Calculated properties

- Si–N scission of a water-solvated silicon nitride cluster (Si(NH2)(OH)2-NHSiH3) by HF in combination with the H3O⁺ cation, microsolvated by 3 additional H2O, c(preassociated etchant) = 1 mol/L, associative path: PBE0-D3(BJ)/SMD//B3LYP-D4 (remark: this method missed its lab check) Gibbs energy of the reactant complex relative to the separated reactants (25 °C) -23.6 kJ/mol, Gibbs energy of the first transition state relative to the separated reactants (Si-F forms, 25 °C) -5.1 kJ/mol, Gibbs energy of the first intermediate relative to the separated reactants (adduct, 25 °C) -52.6 kJ/mol, Gibbs energy of the second transition state relative to the separated reactants (H transfer, 25 °C) -49.3 kJ/mol, Gibbs energy of the second intermediate relative to the separated reactants (adduct, 25 °C) -69.0 kJ/mol, Gibbs energy of the product complex relative to the separated reactants (25 °C) -109.4 kJ/mol
- monolayer of WSe2, recoil ejection of Se from the surface, kick 25° from the outward normal at a random open azimuth to the Se atom, which has 3 Se-W bonds to the surface and is outermost, 1.51 nm² cell at 0 K, one trajectory after a recoil of 6.472 eV: r2SCAN molecular dynamics rise of the Se (at 14.73 fs) 0.51 Å, rise of the Se (at 34.99 fs) 1.06 Å, rise of the Se (at 59.7 fs) 1.52 Å, rise of the Se (at 100.56 fs) 2.05 Å, rise of the Se (at 142.56 fs) 2.53 Å, rise of the Se (at 190.56 fs) 3.03 Å
- antipolar orthorhombic (Pbca) Hf0.5Zr0.5O2 co-doped with 6.25 cat.% Lu and 6.25 cat.% Ta, relaxed lattice parameters and positions (zero stress), one Hf14Zr14Lu2Ta2O64 SQS, no configurational averaging: DFT-LDA (remark: not checked against measurements) energy relative to the polar Pca21 phase -16.1 meV per formula unit
- HF2⁻-induced splitting of GeH3-SnH3 (GeSn model cluster) at its Ge–Sn bond under aqueous conditions, 3 extra explicit H2O, [etchant] = 1 M, direct route, no adduct: r2SCAN-D4/SMD//B3LYP-D4 (remark: this method missed its lab check) Gibbs energy of the reactant complex relative to the separated reactants (25 °C) 28.7 kJ/mol, Gibbs energy of the first intermediate relative to the separated reactants (with the bond broken and a new group on the center, 25 °C) 95.4 kJ/mol, Gibbs energy of the second intermediate relative to the separated reactants (with the bond broken and a new group on the center, 25 °C) 104.3 kJ/mol, Gibbs energy of the third transition state relative to the separated reactants (H transfer, 25 °C) 117.0 kJ/mol, Gibbs energy of the product complex relative to the separated reactants (25 °C) 47.3 kJ/mol
- gas-phase dissociative electron attachment e⁻ + Rh(acac)(cod) → Rh(cod)⁻ + acac, acac: acetylacetonato, cod: 1,5-cyclooctadiene: ωB97M-V//ωB97X-D3(BJ) (remark: not checked against measurements; a ground state's spin is unsure) thermochemical threshold energy at 0 K 4.26 eV
- gaseous HfCp2(OH)2⁻, doublet, anion of: bis(cyclopentadienyl)dihydroxohafnium: ωB97X-D3(BJ) (remark: more diffuse functions might bind the anion more; the ion is at best metastable) zero-point energy 5.250 eV
- first transition state in the aqueous cleavage of the Ge-O bond of Ge(OH)3-OH by HF with H3O⁺, 3 further explicit waters, etchant at 1 mol/L, its parts already together, associative path; at this point: Ge-F forms and H transfer: B3LYP-D4/C-PCM Ge-O distance (bond to the leaving group) 1.793 Å, magnitude of the imaginary frequency 173 cm-1, Ge-F distance (forming bond) 2.340 Å, angle between the forming bond and the bond to the leaving group 81 degrees
- hydrogen-passivated silicon (111) surface, neutral Ge atom on Si's site, 1.15 nm² simulation cell: RPBE//r2SCAN+rVV10 (remark: r2SCAN+rVV10 missed its lab check) segregation energy from the eighth atomic layer to the top atomic layer (negative if favourable) 0.11 eV, segregation energy from the eighth atomic layer to the second atomic layer (negative if favourable) 0.00 eV, segregation energy from the eighth atomic layer to the third atomic layer (negative if favourable) 0.00 eV, segregation energy from the eighth atomic layer to the fourth atomic layer (negative if favourable) 0.00 eV
- orthorhombic yttrium monosilicide [Cmcm], 0.2 at.% Y-rich: PBEsol + dilute-defect thermodynamics (remark: the same calculation in r2SCAN missed its lab check on diffusion in compounds; a lower path may exist) effective activation energy at 300 °C of diffusion by the Si antisite-vacancy pair, formation plus migration (along c) 11.49 eV, effective activation energy at 300 °C of diffusion by the divacancy, formation plus migration (along c) 5.18 eV, effective activation energy at 300 °C of diffusion by the Si interstitial, formation plus migration (along c) 5.56 eV
- AlN (wurtzite), Be content 16.7% and Ge content 16.7% of cation sites, relaxed lattice parameters and positions (zero stress), one Al32Be8Ge8N48 SQS, no configurational averaging: r2SCAN+rVV10 mean Bader charge of Al 2.50 e, mean Bader charge of Be 1.73 e, mean Bader charge of Ge 2.08 e, mean Bader charge of N -2.30 e
- c-silicon, pair made of Ga on a lattice site and Ga on a lattice site (GaSi–GaSi), charge -1, spin 1/2, about D3d symmetry, nucleus: Si with 4 Si at 2.35 to 2.36 Å, 3.75 Å from the atom with the most spin, mean of 6 alike: HSE06 hybrid DFT (remark: the isotropic part lacks core polarization) isotropic ²⁹Si hyperfine coupling a -18.7 MHz, axial ²⁹Si hyperfine coupling b (A∥ = a + 2b) -3.86 MHz
- clean Mo(110) surface, reaction C2H5S* → C2H5* + S* at a full inhibitor layer of ethanethiol (bound by EtSH → C2H5S* + ½ H2; 5.9 per nm²), 1.54 nm² periodic slab model: transition-state theory on optB88-vdW//r2SCAN+rVV10 (remark: r2SCAN+rVV10 missed its lab check on layers' densities and losses; the loss may only thin the layer; the product can fall back, so it assumes a further step that takes 1 s; the products may lie far above their lowest places) log10 of the net rate per site in s⁻¹, ignoring competing reactions (150 °C) -2.4, log10 of the net rate per site in s⁻¹, ignoring competing reactions (250 °C) -1.9, log10 of the net rate per site in s⁻¹, ignoring competing reactions (350 °C) -1.6, log10 of the net rate per site in s⁻¹, ignoring competing reactions (450 °C) -1.4
- beta1-ZnPd, at the r2SCAN equilibrium geometry: LAK ballistic conductance per area (across the (001) plane) 0.916 ×10¹⁵ S/m², ballistic conductance per area (across the (100) plane) 0.631 ×10¹⁵ S/m², ballistic conductance per area (across the (110) plane) 0.539 ×10¹⁵ S/m², ballistic conductance per area (across the (101) plane) 0.701 ×10¹⁵ S/m², ballistic conductance per area (across the (111) plane) 0.666 ×10¹⁵ S/m²
- reaction SiICH2CHCH2* → CH2CHCH2* + SiI* on Si-terminated PtSi(011) (axes b < a < c): harmonic transition-state theory on RPBE//rev-vdW-DF2 log10 of the forward rate constant in s⁻¹ (200 °C) 7.9, log10 of the forward rate constant in s⁻¹ (300 °C) 9.0, log10 of the forward rate constant in s⁻¹ (400 °C) 9.8, log10 of the backward rate constant in s⁻¹ (300 °C, per site at unit coverages) 10.2
- low-density a-InGaZnO4 (ρ = 4.75 g/cm³), Zn atom (bonded to 4 O; 3.61 Å from the defect) at an O vacancy (charge +2; the missing O was bonded to 3 In and 1 Ga; nearest metals In at 2.4 Å, In at 2.6 Å, Ga at 2.7 Å, In at 3.0 Å and Zn at 3.6 Å): r2SCAN meta-GGA (remark: not checked against measurements; a learned potential made the glass; the structure isn't a minimum in HSE06; includes a lasting rearrangement of the glass; without the cell's charged background, about 0.2 eV higher per unit of positive charge; with the core hole its sign may differ) initial-state Zn 1s binding-energy shift (relative to its element's mean in the defect-free film) 0.39 eV, initial-state Zn 1s binding-energy shift (relative to the same atom without the defect) 0.25 eV
- trigonal tellurium, interstitial O atom (O(i)): r2SCAN+rVV10 distance from the O atom to its nearest neighbour, Te (charge 0) 1.98 Å
- GaN (wurtzite), Mg content 16.7% and Hf content 16.7% of cation sites, relaxed lattice parameters and positions (zero stress), one Ga32Mg8Hf8N48 SQS, no configurational averaging: r2SCAN+rVV10 mean Born effective charge of N (perpendicular to c) -2.69 e, mean Born effective charge of N (along c) -2.87 e
- H2 adsorbed on Si-terminated t-MoSi2(112): detailed balance with unit sticking on rev-vdW-DF2 (remark: this method missed its lab check on binding energies) log10 of the desorption rate constant in s⁻¹ (200 °C) 11.5, log10 of the desorption rate constant in s⁻¹ (300 °C) 11.4, log10 of the desorption rate constant in s⁻¹ (400 °C) 11.4
- a-In-Zn-O (cation ratio In:Zn = 1:5), O atom (bonded to 1 In and 3 Zn; 3.49 Å from the defect) at an O vacancy holding one H (charge +1; as H on metal; the missing O was bonded to 1 In and 4 Zn; nearest metals Zn at 1.8 Å, Zn at 2.2 Å, In at 2.2 Å, Zn at 2.6 Å and Zn at 2.7 Å): LAK on r2SCAN geometries (remark: such values missed their lab check; a learned potential made the glass) quadrupole coupling C_Q of ¹⁷O -3.76 MHz
- Te(tBu)2 adsorbed on hydroxylated α-Al2O3(0001), with 15.3 bridging OH per nm², coverage 0.73 per nm², intact: RPBE-D3//r2SCAN+rVV10 (remark: not checked against measurements) adsorption energy (negative if bound) -0.88 eV
- free pair of neutral copper and krypton atoms, most stable electronic state found within the spin-unrestricted approach: scalar-relativistic r2SCAN expectation value of S² (2 Å apart) 0.76, expectation value of S² (2.2 Å apart) 0.75, expectation value of S² (2.4 Å apart) 0.75, expectation value of S² (2.6 Å apart) 0.75
- hexagonal palladium silicide [P-62m], isolated [2-1-10] nanowire with a diameter of 0.47 nm, made, 8-atom Pd5Si3 repeat unit: r2SCAN meta-GGA share of the bulk's bonds lost in the ideal cut (bonds of up to 3.06 Å) 51 %, share of undercoordinated atoms in the ideal cut 100 %
- interfacial Si dangling bond with two Si and one Ge neighbours at SiO2 on Si0.5Ge0.5(001) coherently strained to Si, distance from interface 2 into the Si0.5Ge0.5: 0.8 Å: HSE06 hybrid DFT (remark: one site in one model) net spin moment (charge state -1) 0.00 μB, length of the Si atom's shortest bond, to Si (charge state -1) 2.399 Å, intrinsic atomic orbital (IAO) charge of the Si atom (charge state -1) -0.25 e
- a-In-Ga-O (cation ratio In:Ga = 3:1), O atom (neighbours In at 2.04 Å (which has 4 O), In at 2.06 Å (5 O), In at 2.09 Å (5 O); 2.54 Å from the defect) at an O vacancy (charge 0; the missing O was bonded to 2 In and 1 Ga; nearest metals Ga at 1.6 Å, In at 2.2 Å, In at 2.6 Å, Ga at 3.0 Å and In at 3.6 Å), spectrum broadened by 1 eV, photon energies calibrated using the experimental ZnO peak: LAK with a full core hole on r2SCAN geometries (remark: such values missed their lab check; a learned potential made the glass) onset of the O K-edge absorption (where the cross-section reaches 0.25 Mb) 531.12 eV, centroid of the O K-edge absorption (over 528 to 548 eV) 538.24 eV, peak energy of the O K-edge absorption (1st of 2 peaks) 533.2 eV, peak energy of the O K-edge absorption (2nd of 2 peaks) 541.8 eV